compound  symmetry  case  method  remark  ²⁹Si A-tensor principal component of least magnitude [MHz]  middle principal silicon-29 HFC value by magnitude [MHz]  ²⁹Si HF tensor principal value A_ii (largest in magnitude) [MHz]
4H-SiC  P63mc  S on C's site next to a vacancy of Si, 4H polytype, charge -1, spin 1/2, on the hexagonal site of C and the quasi-cubic site of Si, about C1 symmetry, nucleus: Si with 4 C at 1.84 to 1.89 Å, 1.84 Å from the atom with the most spin  HSE  the isotropic part lacks core polarization  32.6  33.1  35.4